DFT results

At the HSE06 level, the (V_{Sn}–Nb_{Sn}) defect complex in rutile SnO2 (charge -2, spin 1/2, about C1 symmetry, nucleus: Sn with 6 O at 1.94 to 2.10 Å, 4.73 Å from the atom with the most spin) (remark: the isotropic part lacks core polarization) shows a smallest-magnitude principal value of the ¹¹⁹Sn hyperfine tensor of 11.0 MHz, a ¹¹⁹Sn hyperfine A-tensor eigenvalue with the second-largest absolute value of 14.3 MHz and a largest-magnitude ¹¹⁹Sn A-tensor principal component of 14.4 MHz.